## Cd1 F6 Pb1 (R3̄, rhombohedral)
r2SCAN meta-GGA results
density: 5.767 g/cm³
mean distance to the nearest neighbour: 2.095 Å
shortest distance from F to its first shell of neighbours: 2.077 Å
longest distance from F to its first shell of neighbours: 2.222 Å

## S3 Te1 Ti1 W1 (P3m1, trigonal)
PBEsol+SOC results
net moment: 0.0 μB per atom